First-principles data

| crystal | space group | method | mixing enthalpy with respect to Fmm2 Cu2CdSiS2Te2 and Fmm2 Ag2CdSiS2Te2 [meV atom⁻¹] |
|---|---|---|---|
| Cd2Ag3CuSi2S4Te4 | C2 | PBEsol | 3.083 |